According to GGA-PBE, TaTiSiGe (space group Cm) has a formation enthalpy of -0.34 eV per atom.
At the GGA-PBE level, the (0001) surface of HfNi3 (space group P63/mmc) (6.4 Å film) shows an average nearest-neighbor distance of 2.570 Å, a film thickness measured between the outermost atomic centers of 4.214 Å and a minimum interatomic distance of 2.515 Å.
According to GGA-PBE, Si replacing Ga (Si<sub>Ga</sub>) (site 1 of 5) in Ga<sub>5</sub>N<sub>2</sub>PAs<sub>2</sub> (space group Cm) (dopant: Si, 10%) has a calculated E<sub>LUMO</sub> − E<sub>HOMO</sub> of 0.000 eV.
At the GGA-PBEsol level, Li<sub>3</sub>NaH<sub>8</sub>N<sub>4</sub> (space group C2) shows a CBM effective mass of 0.52 m_0.
According to GGA-PBE, a neutral Pb vacancy defect (Vac<sub>Pb</sub>) in caesium lead bromide (space group I4/mcm) (30-atom simulation cell) has a mean radial shift ⟨Δr⟩ of the defect's first neighbours (negative if inward) of 0.006 Å and a largest displacement of a host atom of 0.699 Å.
At the GGA-PBEsol level, a (100)-oriented TlNi<sub>2</sub>S<sub>2</sub> surface (space group I4/mmm) (film 5.6 angstroms in thickness) shows a WF of 4.64 eV.
At the r²SCAN level, Zn<sub>2</sub>CdMgSeS<sub>3</sub> (space group Cm) (remark: doubtful: it includes the strain energy of another functional's geometry) shows an energy of mixing ΔE<sub>mix</sub> (reference states: MgCdZn<sub>2</sub>Se<sub>4</sub> and MgCdZn<sub>2</sub>S<sub>4</sub>, both in space group Cm) of 7.965 meV per atom.
At the GGA-PBEsol level, a (110)-oriented AlGaAs<sub>2</sub> surface (space group Pmn2<sub>1</sub>) (film 3.6 angstroms in thickness) shows a calculated energy band gap of 0.28 eV.
At the GGA-PBE level, NbTiSr<sub>2</sub>O<sub>6</sub> (space group P4/mmm) shows a near-Fermi-level density of states (DOS, window half-width ≈ 0.4 eV) of 0.195 states/eV per atom.
At the optB88-vdW level, PtNiCo<sub>5</sub>Fe<sub>7</sub> (space group Amm2) shows a calculated energy band gap of 0.00 eV.
According to HSE06@PBE, a (010)-oriented AlGaAsP surface (space group Cm) (film 17.7 angstroms in thickness) has an ionization energy of 5.70 eV.
At the optB88-vdW level, the neutral Mo self-interstitial (Mo<sub>i</sub>) in MoWTe<sub>4</sub> (space group P-6m2) (pure-element reservoirs, 24-atom supercell) (remark: doubtful: it includes the strain energy of another functional's geometry) shows an E<sub>form</sub> of 3.07 eV.
At the PET-OMat-S+D3(BJ) (machine-learned potential) level, AlGa<sub>2</sub>AsSb<sub>2</sub> (space group Imm2) shows a G<sub>VRH</sub> of 31.99 GPa, an aggregate Young's modulus Y (VRH) of 80.64 GPa, a Voigt-Reuss-Hill Poisson ratio ν<sub>VRH</sub> of 0.260, a Vickers hardness predicted by an empirical model of 4.831 GPa, a longitudinal wave velocity of the polycrystalline aggregate of 4.439 km/s and a speed of sound (shear waves, polycrystal) of 2.527 km/s.
According to PET-OMat-S (machine-learned potential), yttrium hexaboride (space group Pm-3m) has a volume per atom of 9.8 Å³/atom.
At the PET-OMat-S (machine-learned potential) level, Ga substituting for Al in Heusler TiRu2Al (space group Fm-3m) (1 in 8) shows a substitution energy E<sub>sub</sub> of 0.60 eV.
At the GGA-PBEsol level, the (100) surface of KAg2SbTe4 (space group I-42m) (18.3 Å film) shows an average nearest-neighbor distance of 2.815 Å, a film thickness measured between the outermost atomic centers of 17.75 Å and a minimum interatomic distance of 2.697 Å.
At the GGA-PBE level, a (11-20)-oriented AlInN<sub>2</sub> surface (space group P3m1) (film 5.0 angstroms in thickness) shows a conduction band minimum below the vacuum level of 4.43 eV.
According to PBE0@PBE, a free-standing 2D crystal of alpha-diarsenic triselenide (2-layer) has an ionization energy of 6.24 eV.
At the LDA level, PbSn<sub>3</sub>Ba<sub>4</sub>S<sub>8</sub> (space group P1) shows a CBM effective mass of 0.32 m_0.
At the GGA-PBEsol level, N replacing O (N<sub>O</sub>) (site 2 of 3) in TiGe<sub>3</sub>O<sub>8</sub> (space group C2/m) (dopant: N, 12.5%) shows an a of 9.009 Å, a b of 5.869 Å, a unit cell dimension c of 4.492 Å, an average nearest-neighbor distance at the 3-coordinate dopant site of 1.944 Å and a change in average atomic volume of 1.616 %.
At the vdW-DF2 level, the (110) surface of Cs2SiF6 (space group Fm-3m) (6.3 Å film) shows an ionization energy of 8.02 eV.
At the HSE06 level, the (110) surface of Ba2S3 (space group I41md) (6.2 Å film) shows an ionization energy of 4.55 eV.
According to MACE-MPA-0 (machine-learned potential), a neutral Nb vacancy defect (Vac<sub>Nb</sub>) in NbTaN<sub>2</sub> (space group P-6m2) (pure-element reservoirs, 36-atom supercell) has an E<sub>form</sub> of 2.18 eV.
According to GW (G₀W₀@PBE), Na<sub>4</sub>HF<sub>3</sub> (space group Pm-3m) has a calculated energy band gap of 8.96 eV.